Computed values

chlorine-passivated Si(100)-2×1 surface with one chlorine atom on each dimer atom, etch step (*Si)2(*SiCl)Si• + XeF2(g) → (*Si)2(*SiCl)SiF + XeF(g) (the dangling bond taking F from XeF2), 1.18 nm² surface cell; r2SCAN+rVV10 (remark: its k-points omit Γ, so the gap may be too wide); theoretical gap of the thin slab with its surface states (before the step): 1.12 eV; theoretical gap of the thin slab with its surface states (after the step, with any gaseous product gone): 1.50 eV
V_C near the 4H-SiC/SiO2 interface, SiO2 on both polar faces, at a depth of 3.8 Å in 4H-SiC, measured from interface 1 between its Si face (0001) and SiO2; DFT-r2SCAN (remark: one site in one model; shallow levels aren't counted); stable charge with the Fermi level at the VBM of 4H-SiC: 2 e; stable charge with the Fermi level at the CBM of 4H-SiC: -2 e
gaseous ZnH2⁺, doublet, cation of: zinc dihydride; ωB97X-D3(BJ); Hirshfeld charge on the Zn atom: 0.78 e; Hirshfeld charge on each H atom: 0.11 e; Hirshfeld spin population on the Zn atom: 0.20; Hirshfeld spin population on each H atom: 0.40
4L-WSe2 with stacking order AbA-BaB-AcA-CaC, stacking sequence read from the bottom up, capital letters denote anions; rev-vdW-DF2 with spin-orbit coupling (remark: not checked against measurements); share of the conduction band minimum on layer 1 from the bottom: 12 %; share of the conduction band minimum on layer 2 from the bottom: 49 %; share of the conduction band minimum on layer 3 from the bottom: 32 %; share of the conduction band minimum on layer 4 from the bottom: 6 %